Computed values

Crystal	Space group	Case	Functional	Remark	d<sub>NN</sub>(In), site closest to fault plane [Å]	Nearest-neighbor distance of In far from the fault [Å]
Ti (titanium)	P6<sub>3</sub>/mmc	Ti-site In at the energy barrier top for 1/3[-12-10] shear on (10-10)	r2SCAN meta-GGA	this method probably overstates the magnetism	2.815	2.906